Calculated properties

NbHfZrN₃ (P3m1) by HSE06 hybrid DFT → elastic constant C33 470.4 GPa, elastic constant C44 222.7 GPa, Poisson's ratio (Hill average) 0.254, longitudinal speed of sound in a polycrystal 7.283 km/s, transverse speed of sound in a polycrystal 4.180 km/s, elastic Debye temperature 616.0 K
Al₂GaP₂Sb (I-4m2) by DFT (PBEsol) → elastic constant C33 109.9 GPa, elastic constant C44 47.96 GPa, Poisson's ratio (Hill average) 0.270, Vickers hardness (empirical estimate) 5.924 GPa, longitudinal speed of sound in a polycrystal 5.806 km/s, transverse speed of sound in a polycrystal 3.259 km/s
strontium disulfide (SrS₂) (I4/mcm) by DFT (PBEsol) → elastic constant C33 94.30 GPa, elastic constant C44 29.59 GPa, Poisson's ratio (Hill average) 0.260, longitudinal speed of sound in a polycrystal 5.130 km/s, transverse speed of sound in a polycrystal 2.920 km/s, elastic Debye temperature 339.1 K
FeV₃Nb₂ (R-3m) by DFT (PBEsol) → elastic constant C33 322.4 GPa, elastic constant C44 81.09 GPa, Poisson's ratio (Hill average) 0.340, longitudinal speed of sound in a polycrystal 6.451 km/s, transverse speed of sound in a polycrystal 3.178 km/s, elastic Debye temperature 439.2 K
Rb2NaAuO (P4/mmm) by SOGGA11 → elastic constant C33 30.82 GPa, elastic constant C44 7.51 GPa, Poisson's ratio (Hill average) 0.213, longitudinal speed of sound in a polycrystal 2.314 km/s, transverse speed of sound in a polycrystal 1.397 km/s, elastic Debye temperature 134.7 K
Al₅Cu₄Ir (P4/m) by DFT (PBEsol) → elastic constant C33 208.4 GPa, elastic constant C44 104.8 GPa, Poisson's ratio (Hill average) 0.322, longitudinal speed of sound in a polycrystal 5.617 km/s, transverse speed of sound in a polycrystal 2.879 km/s, elastic Debye temperature 408.7 K
AgTi₆Sb₂ (P-62m) by DFT (PBEsol) → elastic constant C33 155.6 GPa, elastic constant C44 71.29 GPa, Poisson's ratio (Hill average) 0.310, longitudinal speed of sound in a polycrystal 5.521 km/s, transverse speed of sound in a polycrystal 2.898 km/s, elastic Debye temperature 369.0 K
AgCs₅O₂Te (P4/mmm) by GAM → elastic constant C33 23.47 GPa, elastic constant C44 4.83 GPa, Poisson's ratio (Hill average) 0.328, longitudinal speed of sound in a polycrystal 2.410 km/s, transverse speed of sound in a polycrystal 1.219 km/s, elastic Debye temperature 116.2 K
SrCa2Ga (P4/mmm) by DFT (PBEsol) → elastic constant C33 35.50 GPa, elastic constant C44 14.24 GPa, Drude plasma energy (mean over directions) 3.670 eV, Drude plasma energy (in the basal plane) 3.567 eV, Drude plasma energy (along c) 3.866 eV, resistivity times mean free path, ρλ (mean over directions) 16.91 10⁻¹⁶ Ω m²
Au₂Mg₂Ba (I4/mmm) by DFT (PBEsol) → elastic constant C33 76.68 GPa, elastic constant C44 22.13 GPa, Poisson's ratio (Hill average) 0.341, longitudinal speed of sound in a polycrystal 3.131 km/s, transverse speed of sound in a polycrystal 1.540 km/s, elastic Debye temperature 177.3 K
LiScSn2O6 (R3) by DFT (PBEsol) → elastic constant C33 223.1 GPa, elastic constant C44 76.40 GPa, Poisson's ratio (Hill average) 0.278, longitudinal speed of sound in a polycrystal 6.573 km/s, transverse speed of sound in a polycrystal 3.646 km/s, elastic Debye temperature 536.1 K
magnesium metastannate (MgSnO₃) (R32) by DFT (PBEsol) → elastic constant C33 260.9 GPa, elastic constant C44 79.98 GPa, Poisson's ratio (Hill average) 0.283, longitudinal speed of sound in a polycrystal 6.885 km/s, transverse speed of sound in a polycrystal 3.785 km/s, elastic Debye temperature 559.6 K